Compound	Case	Theory	Remark	Result
initially bare Mo(110), then modified (added H: 1.2 per nm²)	recoil ejection of Mo from the surface, kick along the outward normal to the Mo atom, which has 10 Mo-Mo and 1 Mo-H bonds to the surface and lies 1.11 Å below the highest atom, 0.84 nm² cell at 0 K	r²SCAN molecular dynamics	this method missed its lab check on differences between elements' cohesive energies; it passes close to another atom	recoil energy at the ejection threshold 7.65 eV; threshold recoil energy normalized to the frozen-atom removal energy 1.04
amorphous HfO2 with 6.7 OH per 100 Å², then with 1.7 OH per 100 Å² replaced by F	recoil ejection of HfF from the surface, surface-normal impulse toward the vacuum on all of HfF, linked to the slab by 5 Hf–O bonds, its Hf located 3.22 Å below the uppermost atom, 1.19 nm² cell at 0 K	r²SCAN molecular dynamics	not checked against measurements; may be off, as the trajectory didn't conserve energy well; a learned potential made the glass; the threshold for a recoil of one of its atoms alone could be quite different	minimum recoil energy for the Hf to leave as HfFO(OH) 17.1 eV